SevenNet-l3i5 (machine-learned potential) gives the (110) surface plane of Hf4FeSi (P4/mcc, no. 124) (film 9.0 angstroms in thickness) a surface energy of 1.54 J/m².

PBEsol gives the (010) surface plane of Ti3Mo5 (C2/m, no. 12) (film 9.0 angstroms in thickness) a density of states within about 0.2 eV of the Fermi level of 1.084 states/eV per atom.